Simulation summary

compound; system; method; Wiberg bond order (WBO) of the silicon–oxygen bond to the leaving group; partial charge on the central Si from IAO population analysis [e]; IAO charge on the leaving O [e]; Wiberg bond order of the new Si–F bond
third intermediate in the aqueous cleavage of the Si-O bond of Si(NH2)2(OH)-OSiH3 (a cluster model of silicon oxynitride) by HF with H3O⁺; "3 further explicit waters, etchant at 1 mol/L, its parts already together, associative path; at this point: adduct"; ωB97M-V/SMD//B3LYP-D4; 0.59; 1.85; -1.04; 0.51